Simulation summary

When Co4Pt5Cd [P4/mmm, No. 123] is calculated with PET-OMat-S (machine-learned potential), the Hill shear modulus is 75.26 GPa, the E_VRH is 197.3 GPa, the single-crystal elastic constant C11 is 325.0 GPa, the single-crystal elastic constant C12 is 73.77 GPa, the single-crystal elastic constant C13 is 133.3 GPa and the single-crystal elastic constant C33 is 234.2 GPa.

We ran HSE06 hybrid DFT on Zn3Al4Ga [R-3m, No. 166] and found that its average DOS within approximately ±0.2 eV of the Fermi level is 0.266 states/eV per atom.

We ran PET-OMAD-S (machine-learned potential) on BaZnCdGa2 [Imm2, No. 44] and found that its lowest zone-centre optic mode frequency (negative when imaginary) is 64.61 1/cm.

When CaNbB4 [P6/mmm] is calculated with TM, the volume is 10.3 Å3/atom.

We ran r2SCAN meta-GGA on CoInAlSe4 [I-4] and found that its ΔHf is -0.72 eV atom⁻¹.

We ran r2SCAN meta-GGA on TiNb2Si2 [P4/mbm, No. 127] ((001) plane strained biaxially by -2.25%, remaining dimensions unchanged) and found that its theoretical band gap is 0.00 eV.

We ran HSE06 hybrid DFT on In2ScAlO6 [C2/m, No. 12] and found that its conduction-band effective mass is 0.33 m0.

When TiMn4In [F-43m, No. 216] is calculated with PBEsol+DMFT, the maximum long-time d-shell magnetic moment in the paramagnetic phase is 3.028 Bohr magnetons and the max. instantaneous d moment is 3.352 Bohr magnetons.

When Na2ZnSnSe4 [Fmm2, No. 42] is calculated with HSE06 hybrid DFT, the relative energy taking the I-42m atomic ordering with 100% unlike-species pairs as zero is 24.31 meV atom⁻¹.

When oxygen (O) [Cmcm, No. 63] is calculated with BEEF-vdW, the volume is 13.4 Å3/atom.

When HfGa2F8 [C2/m, No. 12] is calculated with DFT (PBEsol), the cell parameter a is 8.584 Å, the b lattice parameter is 7.091 Å, the crystal density is 4.961 g/cm³ and the lattice angle β of the conventional cell is 93.43 degrees.

We ran r2SCAN+D3(BJ)-ATM+SOC on C4OS5 [Pc, No. 7] (P = 2 GPa) and found that its hole eff. mass (directional harmonic avg.) is 1.576 m0.

We ran TM on Sn2Te [P63/mmc] (remark: doubtful: it relaxed to a cell whose proportions differ from the given one's by over 8%) and found that its volume is 28.4 Å3/atom.

When SnCdSSe [P2/m, No. 10] is calculated with DFT (PBEsol), the reflectance R at λ = 589 nm is 41.55 %, the index of refraction n for 589 nm light is 3.674, the index of refraction n for 193 nm light is 0.996 and the imaginary refractive index (193 nm) is 1.871.

We ran DFT-LDA on CsNa2TaTeSe3 [Cm] (remark: doubtful: it includes the strain energy of another functional's geometry) and found that its ΔHf is -0.88 eV atom⁻¹.

We ran HSEsol+SOC on 4BS (Pb5SO8) (+1% biaxial strain parallel to (001)) and found that its theoretical lowest direct bandgap is 3.158 eV.